rev-vdW-DF2 gives SiH₃SiH₂SiH₂ on CH₃-covered, Si-terminated NbSi₂(101̄2) (CH₃ coverage 7.8 nm⁻²) (1.53 nm² surface supercell) (remark: the surface itself rearranges; an adsorbed state may be short-lived; may include a further rebuilding of the surface) a shortest Si-Nb distance (adsorbate Si, surface Nb) of 2.57 Å, a shortest Si-Si bond length at the adsorbate/surface interface of 2.80 Å, a shortest H-Nb distance (adsorbate H, surface Nb) of 1.97 Å, a maximum Si–H bond distance in the adsorbate of 1.66 Å and a longest intra-adsorbate Si-Si bond length of 2.40 Å.